At the rev-vdW-DF2 level, Fe2LaGe2 in I4/mmm (remark: without LO-TO splitting) shows a top zone-centre optical mode of 310 1/cm.

According to PET-MAD-S 1.6 (machine-learned potential), TaZrSi in I4/mmm (remark: without LO-TO splitting) has a top zone-centre optical mode of 329 1/cm.

At the PET-OMat-S (machine-learned potential) level, HgAs2 in Fmmm (remark: without LO-TO splitting) shows a top zone-centre optical mode of 243 1/cm.

According to PET-OMAD-S (machine-learned potential), Y2GaAl in P4/mmm (remark: without LO-TO splitting) has a top zone-centre optical mode of 231 1/cm.

According to DFT-r2SCAN, Ag2Ni5 in I4/mmm (remark: doubtful; without LO-TO splitting) has a top zone-centre optical mode of 276 1/cm.

According to PET-OMat-S (machine-learned potential), Sr3Na3AsSb2 in P-62m (at a pressure of 6 GPa) (remark: without LO-TO splitting) has a top zone-centre optical mode of 237 1/cm.

At the HSEsol level, FePt2Ni in P4/mmm (-1.5% uniaxial strain along [001]) (remark: without LO-TO splitting) shows a top zone-centre optical mode of 250 1/cm.

At the DFT-PBEsol level, LaLuO2 in R-3m (remark: without LO-TO splitting) shows a top zone-centre optical mode of 437 1/cm.

At the DFT-PBEsol level, zirconium monogermanide in Fm-3m (remark: without LO-TO splitting) shows a top zone-centre optical mode of 252 1/cm.

At the DFT-PBEsol level, NbSrNO2 in P4mm ([100], [001] shear strain component = +1.5%) (remark: without LO-TO splitting) shows a top zone-centre optical mode of 782 1/cm.

At the PET-OMAD-S (machine-learned potential) level, TiSi3C4 in P3m1 (remark: without LO-TO splitting) shows a top zone-centre optical mode of 855 1/cm.

According to PET-MAD-S 1.6 (machine-learned potential), InK2Br5 in C2 (remark: without LO-TO splitting) has a top zone-centre optical mode of 216 1/cm.

At the DFT-PBEsol level, CuNb2CS2 in P3m1 (at a pressure of 7.5 GPa) (remark: without LO-TO splitting) shows a top zone-centre optical mode of 676 1/cm.

According to DFT (LDA), TiHfN2S in I4mm (under biaxial strain of +1% in the (001) plane, other dimensions fixed) (remark: without LO-TO splitting) has a top zone-centre optical mode of 665 1/cm.

According to HSE03, V3Se in Pm-3n (remark: without LO-TO splitting) has a top zone-centre optical mode of 296 1/cm.

According to DFT-HSE06, Zn3AuPd2 in P4/mmm (at a pressure of 10 GPa) (remark: without LO-TO splitting) has a top zone-centre optical mode of 224 1/cm.